Computed values

| compound | symmetry | functional | result |
|---|---|---|---|
| LaBi3 | I4/mmm | r²SCAN+rVV10 | interband part of Im ε(ω) at a photon energy of 0.5 eV 70; interband part of Im ε(ω) at a photon energy of 0.75 eV 49; interband part of Im ε(ω) at a photon energy of 1 eV 50; interband part of Im ε(ω) at a photon energy of 1.25 eV 32; interband part of Im ε(ω) at a photon energy of 1.5 eV 22; interband part of Im ε(ω) at a photon energy of 2 eV 15 |
| Ga4AuIr3Ca2 | P-4m2 | r²SCAN | interband part of Im ε(ω) at a photon energy of 3 eV 10; interband part of Im ε(ω) at a photon energy of 5 eV 5.2 |
| Rh2YSr | P4/mmm | r²SCAN | interband part of Im ε(ω) at a photon energy of 0.5 eV 25; interband part of Im ε(ω) at a photon energy of 0.75 eV 37; interband part of Im ε(ω) at a photon energy of 1 eV 29; interband part of Im ε(ω) at a photon energy of 1.25 eV 16; interband part of Im ε(ω) at a photon energy of 1.5 eV 11; interband part of Im ε(ω) at a photon energy of 2 eV 9.3 |
| Sc5CS4 | I4/mmm | r²SCAN | interband part of Im ε(ω) at a photon energy of 0.5 eV 20; interband part of Im ε(ω) at a photon energy of 0.75 eV 4.0; interband part of Im ε(ω) at a photon energy of 1 eV 2.1; interband part of Im ε(ω) at a photon energy of 1.25 eV 1.4; interband part of Im ε(ω) at a photon energy of 1.5 eV 1.8; interband part of Im ε(ω) at a photon energy of 2 eV 5.1 |
| Pt3GeBi5 | P31m | r²SCAN+rVV10 | interband part of Im ε(ω) at a photon energy of 0.5 eV 67; interband part of Im ε(ω) at a photon energy of 0.75 eV 46; interband part of Im ε(ω) at a photon energy of 1 eV 42; interband part of Im ε(ω) at a photon energy of 1.25 eV 40; interband part of Im ε(ω) at a photon energy of 1.5 eV 34; interband part of Im ε(ω) at a photon energy of 2 eV 30 |
| Ga4Ru4Y3 | I-43m | r²SCAN | interband part of Im ε(ω) at a photon energy of 0.5 eV 71; interband part of Im ε(ω) at a photon energy of 0.75 eV 54; interband part of Im ε(ω) at a photon energy of 1 eV 48; interband part of Im ε(ω) at a photon energy of 1.25 eV 35; interband part of Im ε(ω) at a photon energy of 1.5 eV 21; interband part of Im ε(ω) at a photon energy of 2 eV 14 |
| Au15Pd2Sr2 | R-3m | r²SCAN | interband part of Im ε(ω) at a photon energy of 0.5 eV 52; interband part of Im ε(ω) at a photon energy of 0.75 eV 28; interband part of Im ε(ω) at a photon energy of 1 eV 20; interband part of Im ε(ω) at a photon energy of 1.25 eV 18; interband part of Im ε(ω) at a photon energy of 1.5 eV 19; interband part of Im ε(ω) at a photon energy of 2 eV 14 |
| InAuTi | P6_3/mmc | r²SCAN | interband part of Im ε(ω) at a photon energy of 0.5 eV 35; interband part of Im ε(ω) at a photon energy of 0.75 eV 32; interband part of Im ε(ω) at a photon energy of 1 eV 26; interband part of Im ε(ω) at a photon energy of 1.25 eV 25; interband part of Im ε(ω) at a photon energy of 1.5 eV 23; interband part of Im ε(ω) at a photon energy of 2 eV 20 |
| Sc2Cu2In | P42/mnm | r²SCAN | interband part of Im ε(ω) at a photon energy of 0.5 eV 54; interband part of Im ε(ω) at a photon energy of 0.75 eV 52; interband part of Im ε(ω) at a photon energy of 1 eV 33; interband part of Im ε(ω) at a photon energy of 1.25 eV 25; interband part of Im ε(ω) at a photon energy of 1.5 eV 18; interband part of Im ε(ω) at a photon energy of 2 eV 17 |
| RhMg3Sr | P2_1/m | r²SCAN | interband part of Im ε(ω) at a photon energy of 3 eV 7.2; interband part of Im ε(ω) at a photon energy of 5 eV 2.3 |
| Al4ZrY | F-43m | r²SCAN | interband part of Im ε(ω) at a photon energy of 3 eV 17; interband part of Im ε(ω) at a photon energy of 5 eV 10 |
| AuGaAl | F-43m | r²SCAN | interband part of Im ε(ω) at a photon energy of 3 eV 23; interband part of Im ε(ω) at a photon energy of 5 eV 5.8 |
| PtRh2 | P-3m1 | r²SCAN | interband part of Im ε(ω) at a photon energy of 3 eV 14; interband part of Im ε(ω) at a photon energy of 5 eV 4.0 |
| Cu5PtPd2 | I4/mmm | r²SCAN | interband part of Im ε(ω) at a photon energy of 0.5 eV 28; interband part of Im ε(ω) at a photon energy of 0.75 eV 36; interband part of Im ε(ω) at a photon energy of 1 eV 45; interband part of Im ε(ω) at a photon energy of 1.25 eV 32; interband part of Im ε(ω) at a photon energy of 1.5 eV 26; interband part of Im ε(ω) at a photon energy of 2 eV 18 |
| Ru6CaP4 | P-6m2 | r²SCAN | interband part of Im ε(ω) at a photon energy of 0.5 eV 58; interband part of Im ε(ω) at a photon energy of 0.75 eV 58; interband part of Im ε(ω) at a photon energy of 1 eV 34; interband part of Im ε(ω) at a photon energy of 1.25 eV 31; interband part of Im ε(ω) at a photon energy of 1.5 eV 31; interband part of Im ε(ω) at a photon energy of 2 eV 20 |
| SrAg2O3 | Pmmn | r²SCAN | interband part of Im ε(ω) at a photon energy of 3 eV 3.7; interband part of Im ε(ω) at a photon energy of 5 eV 2.4 |
| ordered YbIn1.5Ga0.5 | P3m1 | r²SCAN | interband part of Im ε(ω) at a photon energy of 3 eV 18; interband part of Im ε(ω) at a photon energy of 5 eV 5.0 |
| Zn5Ag2Ir | I4/mmm | r²SCAN | interband part of Im ε(ω) at a photon energy of 0.5 eV 60; interband part of Im ε(ω) at a photon energy of 0.75 eV 48; interband part of Im ε(ω) at a photon energy of 1 eV 29; interband part of Im ε(ω) at a photon energy of 1.25 eV 24; interband part of Im ε(ω) at a photon energy of 1.5 eV 21; interband part of Im ε(ω) at a photon energy of 2 eV 15 |
| Tb2CuGe6 | Amm2 | r²SCAN | interband part of Im ε(ω) at a photon energy of 0.5 eV 75; interband part of Im ε(ω) at a photon energy of 0.75 eV 71; interband part of Im ε(ω) at a photon energy of 1 eV 52; interband part of Im ε(ω) at a photon energy of 1.25 eV 35; interband part of Im ε(ω) at a photon energy of 1.5 eV 30; interband part of Im ε(ω) at a photon energy of 2 eV 23 |
| Au2Pd9Zr | P4/mmm | r²SCAN | interband part of Im ε(ω) at a photon energy of 3 eV 13; interband part of Im ε(ω) at a photon energy of 5 eV 6.5 |
| AgYb | Pnma | r²SCAN | interband part of Im ε(ω) at a photon energy of 0.5 eV 112; interband part of Im ε(ω) at a photon energy of 0.75 eV 59; interband part of Im ε(ω) at a photon energy of 1 eV 42; interband part of Im ε(ω) at a photon energy of 1.25 eV 30; interband part of Im ε(ω) at a photon energy of 1.5 eV 21; interband part of Im ε(ω) at a photon energy of 2 eV 11 |
| AlTa3B4 | Pmmm | r²SCAN | interband part of Im ε(ω) at a photon energy of 3 eV 22; interband part of Im ε(ω) at a photon energy of 5 eV 10 |
| CaYRhAg | P4mm | r²SCAN | interband part of Im ε(ω) at a photon energy of 0.5 eV 54; interband part of Im ε(ω) at a photon energy of 0.75 eV 32; interband part of Im ε(ω) at a photon energy of 1 eV 25; interband part of Im ε(ω) at a photon energy of 1.25 eV 19; interband part of Im ε(ω) at a photon energy of 1.5 eV 15; interband part of Im ε(ω) at a photon energy of 2 eV 9.7 |
| CuIrBa2N | P4/mmm | r²SCAN+rVV10 | interband part of Im ε(ω) at a photon energy of 0.5 eV 2.9; interband part of Im ε(ω) at a photon energy of 0.75 eV 2.1; interband part of Im ε(ω) at a photon energy of 1 eV 10; interband part of Im ε(ω) at a photon energy of 1.25 eV 14; interband part of Im ε(ω) at a photon energy of 1.5 eV 16; interband part of Im ε(ω) at a photon energy of 2 eV 11 |